When stishovite (silicon(IV) oxide) (P42/mnm) is calculated with LDA (remark: doubtful: it includes the strain energy of another functional's geometry), the energy relative to the P3221 structure is 1.86 meV/atom.